First-principles data

At the GGA-PBE level, L12 Fe3Pt (Pm-3m) shows a bulk elastic modulus of 175 GPa.